Calculated properties

Q: What does r2SCAN meta-GGA give for an In atom (bonded to 6 O; 3.57 Å from the defect) at an O vacancy holding two H (charge 0; as two H on metals; the missing O was bonded to 3 In and 1 Ga; nearest metals Ga at 1.9 Å, In at 2.3 Å, In at 2.4 Å, In at 2.8 Å and In at 3.6 Å) in amorphous InGaZnO4 of low density (5.53 g/cm³) (remark: such values missed their lab check, which had only other elements; a learned potential made the glass; includes a lasting rearrangement of the glass)?
A: The ¹¹⁵In nuclear quadrupole coupling constant (C_Q) is 98 MHz and the asymmetry parameter of the nuclear quadrupole interaction is 0.79.